1. CdIn2GeBi4 in I-42m: WC density of states within about 0.2 eV of the Fermi level 0.132 states/eV per atom
2. FeRh2Ga3 in P4/mmm, on the lattice of FeRh2Al3: DFT (r2SCAN) density of states within about 0.2 eV of the Fermi level 0.289 states/eV per atom, shear modulus (Hill average) 107.7 GPa, Young's modulus (Hill average) 279.9 GPa, elastic constant C11 363.2 GPa, elastic constant C12 166.3 GPa, elastic constant C13 168.9 GPa
3. ScV2Si4 in I4/mmm, at 8 GPa: DFT (LDA) density of states within about 0.2 eV of the Fermi level 0.622 states/eV per atom
4. ZrPdSi3 in P2/m: HSE03 density of states within about 0.2 eV of the Fermi level 0.211 states/eV per atom